Simulation summary

| Compound | Space group | Case | Method | Result |
|---|---|---|---|---|
| cubic NiMn$_{2}$Te$_{4}$ | Fd$\bar{3}$m | double counting: fixed, kelvin: 600, wavelength: 532 | r2SCAN+DMFT at 600 K with no U on the anions and a fixed double counting | paramagnet's gap in DMFT's optics 0.0 eV; reflectance at 532 nm by DMFT 48 %; absorption coefficient at 532 nm by DMFT 60.8 per μm; weight of the conductivity under 0.5 eV by DMFT, as a share of the bands' 101 %; solar absorptance of a metal's flat surface by DMFT 46 %; daylight transmittance of a metal's 10 nm film by DMFT 35 % |
| cubic Fe$_{4}$AlGe | F$\bar{4}$3m | double counting: fixed, bands: r2scan, kelvin: 600, wavelength: 5000 | r2SCAN+DMFT at 600 K with a fixed double counting | paramagnet's gap in DMFT's optics 0.0 eV; reflectance at 5000 nm by DMFT 84 %; absorption coefficient at 5000 nm by DMFT 29.6 per μm; weight of the conductivity under 0.5 eV by DMFT, as a share of the bands' 81 %; solar absorptance of a flat surface by DMFT 35.9 %; daylight transmittance of a metal's 10 nm film by DMFT 18 % |
| cubic spinel CoFe$_{2}$O$_{4}$ | - | u: 4.0, double counting: following, bands: pbesol, kelvin: 600, wavelength: 633 | PBEsol+DMFT at 600 K with U = 4 eV and no U on the anions | paramagnet's gap in DMFT's optics 1.5 eV; reflectance at 633 nm by DMFT 21 %; absorption coefficient at 633 nm by DMFT 11.5 per μm; photon energy at which an insulator's absorption reaches 5 per μm by DMFT 1.7 eV; solar absorptance of an insulator's 200 nm film by DMFT 52 % |
| rhombohedral HfTi$_{2}$N$_{2}$ | R$\bar{3}$m | double counting: following, bands: r2scan, kelvin: 600, wavelength: 5000 | r2SCAN+DMFT at 600 K with no U on the anions | paramagnet's gap in DMFT's optics 0.0 eV; reflectance at 5000 nm by DMFT 86 %; absorption coefficient at 5000 nm by DMFT 28.6 per μm; weight of the conductivity under 0.5 eV by DMFT, as a share of the bands' 98 %; solar absorptance of a flat surface by DMFT 43 %; daylight transmittance of a metal's 10 nm film by DMFT 28 % |
| monoclinic Ti$_{3}$CN$_{2}$ | C2/m | double counting: following, bands: r2scan, kelvin: 600, wavelength: 5000 | r2SCAN+DMFT at 600 K with no U on the anions | paramagnet's gap in DMFT's optics 0.0 eV; reflectance at 5000 nm by DMFT 95 %; absorption coefficient at 5000 nm by DMFT 54.4 per μm; weight of the conductivity under 0.5 eV by DMFT, as a share of the bands' 95 %; solar absorptance of a flat surface by DMFT 42.1 %; daylight transmittance of a metal's 10 nm film by DMFT 62 % |
| cubic Fe$_{2}$CrAl | F$\bar{4}$3m | double counting: fixed, bands: r2scan, kelvin: 600, wavelength: 5000 | r2SCAN+DMFT at 600 K with a fixed double counting | paramagnet's gap in DMFT's optics 0.0 eV; reflectance at 5000 nm by DMFT 77 %; absorption coefficient at 5000 nm by DMFT 19.2 per μm; weight of the conductivity under 0.5 eV by DMFT, as a share of the bands' 61 %; solar absorptance of a flat surface by DMFT 36.8 %; daylight transmittance of a metal's 10 nm film by DMFT 20 % |
| ZrCoSi | Pnma | double counting: fixed, kelvin: 600, wavelength: 633 | r2SCAN+DMFT at 600 K with a fixed double counting | paramagnet's gap in DMFT's optics 0.0 eV; reflectance at 633 nm by DMFT 51 %; absorption coefficient at 633 nm by DMFT 58.0 per μm; solar absorptance of a metal's flat surface by DMFT 47 %; daylight transmittance of a metal's 10 nm film by DMFT 25 % |
| MgTi4N5 | C2/m | double counting: following, bands: r2scan, kelvin: 600, wavelength: 5000 | r2SCAN+DMFT at 600 K with no U on the anions | paramagnet's gap in DMFT's optics 0.0 eV; reflectance at 5000 nm by DMFT 94 %; absorption coefficient at 5000 nm by DMFT 44.3 per μm; weight of the conductivity under 0.5 eV by DMFT, as a share of the bands' 92 %; solar absorptance of a flat surface by DMFT 44.8 %; daylight transmittance of a metal's 10 nm film by DMFT 74 % |